DFT results

With PBEsol ΔSCF on r2SCAN+rVV10 geometries, we obtain for a C atom (in C4H12NSi; bonded to 3 H and C; one of 2 alike) of the adsorbed product of the step O-H* + SiH2(NEt2)2 → O-SiH2(NEt2)* + HNEt2 on hydroxylated anatase TiO2(001) surface (4.7 terminal OH/nm²) (coverage 0.78 per nm²) (remark: its lab check passed, but had no case like this; the real surface's full reconstruction is left out; the product may have lower forms) a C 1s binding energy (referenced to the vacuum level of the adsorbate-free surface, calibrated to one measured line) of 289.82 eV.

Calculations on Mg on Si's site next to interstitial H in β-Si3N4 in P63/m (net spin 1 μB at charge 0 and 0 μB at charge -1, in a metastable form at charge -1) with DFT-r2SCAN (remark: this method missed its lab check) yield a transition level ε(0/-) measured from the VBM of 0.40 eV and a transition level ε(0/-) measured down from the CBM of 4.59 eV.

With rev-vdW-DF2//r2SCAN+rVV10, we obtain for the ligand transfer F* + TiCl4 → Cl* + TiFCl3, which hands Cl to a top Ga atom (originally bonded to 5 F) on glassy GaF3 (1.39 nm² cell) (remark: not checked against measurements; a ligand has nearly transferred in the adsorbed state; one site of one small amorphous model) a reactant adsorption energy before reaction (negative means binding) of -1.05 eV.

Calculations on an N vacancy near the interface of SiO2 on Si3N4 (model 2) (6.3 Å into the amorphous Si3N4 from interface 2, at a site bonded to 3 Si) with DFT-r2SCAN (remark: one site in one model; the same calculation in HSE06 missed its lab check) yield an Et − Ev (0/-1), a-Si3N4 of 2.03 eV.

Calculations on an aluminum-for-zinc substitution paired with a silver-for-zinc substitution in zinc oxide (ZnO) (charge +1, spin 1/2, about C1 symmetry, nucleus: Zn with 4 O at 1.95 to 2.03 Å, 3.35 Å from the atom with the most spin) with DFT-HSE06 (remark: the isotropic part lacks core polarization) yield a principal component of A(⁶⁷Zn) with the smallest absolute value of -6.61 MHz, a middle ⁶⁷Zn A-tensor principal value (ordered by magnitude) of -7.68 MHz and a largest-magnitude principal value of the ⁶⁷Zn hyperfine tensor of -10.0 MHz.

With harmonic transition-state theory on optB88-vdW//rev-vdW-DF2, we obtain for the loss of one H atom from adsorbed CHCHCC(O)CH2CH2CC to the Ir(100) surface, leaving CCHCC(O)CH2CH2CC* and H* (remark: the same calculation in rev-vdW-DF2 missed its lab check on barriers) a log10 k_fwd (s⁻¹) at 200 °C of 1.6, a log10 k_fwd (s⁻¹) at 300 °C of 3.7, a log10 k_fwd (s⁻¹) at 400 °C of 5.2 and a log10 kb (s⁻¹ per site, unit coverages) at 300 °C of 5.9.

Calculations on a single Pt adatom at an A step (with a square microfacet) of Zn(0001) with transition-state theory on r2SCAN+rVV10 (remark: this method missed its lab check on barriers; the adatom is metastable, as it's lower once it enters or rearranges the surface; probably depends on the cell's size; the prefactor is assumed, and may be tenfold off) yield a jump rate per path parallel to the step at its foot, 25 °C of 2.7e+10 s⁻¹, a jump rate per path parallel to the step at its foot, 100 °C of 1e+11 s⁻¹ and a jump rate per path parallel to the step at its foot, 250 °C of 4.9e+11 s⁻¹.

With RPBE, we obtain for the Sn_2 cluster on the bare CoSi2(111) surface, Si-Co-Si trilayer termination (lowest form found, unreacted with the surface) (remark: the same calculation in r2SCAN+rVV10 missed its lab check) an average adatom–adatom binding energy per atom of the cluster, isolated-adatom reference (positive = attractive) of -0.65 eV, an E_detach (one atom to an isolated adatom) of -1.30 eV and an Eb/n relative to isolated gas-phase atoms (positive = bound) of 3.21 eV.

Calculations on O-deficient site (V_O) with added H close to the a-ZrO2/a-SiO2 interface (1.2 Å into the amorphous ZrO2 from interface 1) with TASK (remark: one site in one model; a metastable level in HSE06; the passivant doesn't stay bonded at the defect; includes a wider rearrangement of the stack; the same calculation in HSE06 missed its lab check) yield an Et − Ev (+2/+1), a-ZrO2 of 2.06 eV.

With PBE0-D3(BJ)//ωB97X-D3(BJ), we obtain for ligand exchange between RhCl3 and SiH3N(CH3)2 to give Rh(N(CH3)2)Cl2 and SiH3Cl in the gas phase (remark: not checked against measurements; a ground state's spin is unsure) a transition-state enthalpy relative to the separated reactants at 298 K for the triplet pathway of -73.6 kJ mol⁻¹.

With r2SCAN ΔSCF on r2SCAN+rVV10 geometries, we obtain for a Cl atom (bonded to B, and to Al of the surface; one of 2 alike) of intact adsorbed BCl3 on AlN(0001), with three F for every four top Al atoms (coverage 1.00 per nm²) (remark: not checked against measurements; the slab has an unscreened polarization field; a bond of the surface opens) a Cl 2p3/2 core-level shift (CLS) from the line of Cl bound to B in gas-phase BCl3 of -0.29 eV, a Cl 2p3/2 CLS in the initial-state approximation, relative to Cl bonded to B in isolated BCl3 molecules of 1.23 eV and a final-state term of ΔBE(Cl 2p3/2) vs. gas-phase BCl3 (reference Cl bonded to B) of -1.52 eV.

Calculations on a regular O atom near the interface of SiO2 on 4H-SiC(1-100) (2.0 Å into the amorphous SiO2 from interface 1, total charge +1, reaction: among the atoms of H in a bond of the channel, a step that breaks C-H and forms O-H) with DFT-r2SCAN (remark: one path at one site in one model; a more direct path may be much lower; the products have a lower arrangement; only H's modes are counted; not checked against measurements) yield a forward-barrier shift from zero-point motion with hydrogen of -0.125 eV, a zero-point energy of the transition state minus that of the reactant state, with deuterium of -0.089 eV, a zero-point contribution to the barrier of the back reaction with hydrogen of -0.120 eV, a ΔE_ZPE,rev (D) of -0.085 eV, a ZPE(final state) − ZPE(initial state), H isotope of -0.005 eV and a ZPE correction to the reaction energy (D) of -0.004 eV.